| formula | space group | system | method | remark | result |
|---|---|---|---|---|---|
| Fe2P-type Pd2Ge | - | Be_i center | r²SCAN | - | volume that one added Be atom takes up 11.2 Å³; change of the cell's net moment with one Be atom added 0.00 μB |
| luzonite-type In0.75Ga0.25As | P-43m, #215 | Be_i center | r²SCAN+rVV10 | - | volume that one added Be atom takes up 19.0 Å³; change of the cell's net moment with one Be atom added 0.39 μB |
| YHf3N4 | P63/mmc, #194 | Be_i center | r²SCAN | with one N atom pushed out of its site | volume that one added Be atom takes up 17.4 Å³ |
| La2NiGa | P21/m, #11 | Be_i center | r²SCAN | with one Ni atom pushed out of its site | volume that one added Be atom takes up 11.0 Å³ |
| Cd2ZnSe2S | Cmc21, #36 | Be_i center | r²SCAN+rVV10 | with one Zn atom pushed out of its site | volume that one added Be atom takes up 3.0 Å³ |